Simulation summary

CoMn2ReO6 (R3, No. 146) was studied in r2SCAN+U, where its net moment equals 0.00 μB/atom.
Within r2SCAN, Li2CdGe (P4/nmm, No. 129) is found to have a net moment of 0.00 μB/atom.
Co3In2S2 (R-3m) was studied in r2SCAN, where its net moment equals 0.00 μB/atom.
Within r2SCAN, Rb2B11C (P4mm, No. 99) is found to have a net moment of 0.00 μB/atom.
Within r2SCAN, K3AuSn4 (Pmmn, No. 59) is found to have a net moment of 0.00 μB/atom.
Within r2SCAN, CeGd2NpO6 (Pm, No. 6) is found to have a net moment of 0.90 μB/atom.
Cd(OH)2 (Cm, No. 8) was studied in r2SCAN+D3, where its net moment equals 0.00 μB/atom.
ZrVCo4Ga2 (P4/mmm) was studied in r2SCAN, where its net moment equals 0.00 μB/atom.